GdY₅ (space group Amm2, no. 38) / SevenNet-l3i5 (machine-learned potential) / cell volume per atom 32.9 Å3/atom
MgPbO₂ (space group P4/nmm, no. 129), neutral Pb vacancy (V_{Pb}), 32-atom cell, from the pure elements / PET-OMat-S (machine-learned potential) / ΔEf 4.31 eV
ZrSi₂N₄ (space group Cc, no. 9) / SevenNet-l3i5+D3(BJ) (machine-learned potential) / formation energy per atom -1.20 eV per atom
MoRu2Co (space group P4/mmm) / PBE / cell length a 3.785 Å / cell length c 3.741 Å
Heusler LiAg₂Sn (space group Fm3̄m, no. 225), (110) slab, 9.3 Å film / PBE+D2 / theoretical VBM–CBM gap 0.00 eV
MnPS3 (space group C2/m), sheet, 2 layers / LDA (remark: not the ground state) / largest local spin magnetic moment μ_spin 4.644 μB
CrFeAs (space group P4/nmm, no. 129), (001) slab, 11.7 Å film / PBE (remark: doubtful) / E_vac − EF 3.83 eV
BaAg₂S₂ (space group P3̄m1, no. 164), (112̄0) slab, 8.8 Å film / HSE06@PBE / ionization energy 4.86 eV